According to HSE06, substitutional In on the Mg site (In_Mg) (site 2 of 4) in Ag₄Mg₇Ca₃ [No. 12] (1-in-21 replacement) has a density of states within about 0.4 eV of the Fermi level of 0.445 states/eV per atom.
At the r2SCAN+SOC level, W₂C [No. 162] shows a density of states within about 0.4 eV of the Fermi level of 0.523 states/eV per atom.